Simulation summary

Q: What does r2SCAN+rVV10 give for C$_{24}$H$_{26}$N$_{4}$Ni$_{2}$O$_{16}$ (P$\bar{1}$)?
A: The conduction-band effective mass is 17.00 mₑ.

Q: What does r2SCAN+rVV10 give for Nb$_{2}$S$_{10}$Si (P2$_{1}$2$_{1}$2)?
A: The conduction-band effective mass is 9.10 mₑ.

Task: estimate the r2SCAN result for CuZnAuF$_{6}$ (copper zinc gold fluoride) (C2/c).
Answer: conduction-band effective mass 7.90 mₑ

Task: estimate the r2SCAN+rVV10 result for NaGaTeSe (Cc).
Answer: conduction-band effective mass 0.25 mₑ

Q: What does r2SCAN+rVV10 give for BrOSm (P4/nmm)?
A: The conduction-band effective mass is 0.74 mₑ.

Q: What does r2SCAN give for Sr$_{3}$CaPtO$_{6}$ (strontium calcium platinum oxide) (R$\bar{3}$c)?
A: The conduction-band effective mass is 4.30 mₑ.

Q: What does r2SCAN+rVV10 give for Ca$_{3}$In$_{2}$As$_{4}$ (calcium indium arsenide) (Pnnm)?
A: The conduction-band effective mass is 0.13 mₑ.

Q: What does r2SCAN give for EuMgO$_{6}$Si$_{2}$ (C2/c)?
A: The conduction-band effective mass is 0.43 mₑ.

Q: What does r2SCAN give for La$_{2}$O$_{4}$ (Amm2)?
A: The conduction-band effective mass is 0.78 mₑ.

Q: What does r2SCAN+U give for CrF$_{8}$H$_{2}$K$_{2}$ (P2$_{1}$/c)?
A: The conduction-band effective mass is 38.00 mₑ.

Task: estimate the r2SCAN+rVV10 result for As$_{2}$Ra$_{3}$S$_{8}$ (P$\bar{3}$m1).
Answer: conduction-band effective mass 0.42 mₑ

Task: estimate the r2SCAN result for K$_{2}$Ca$_{2}$IrO$_{6}$ (potassium calcium iridium oxide) (C2/m).
Answer: conduction-band effective mass 8.80 mₑ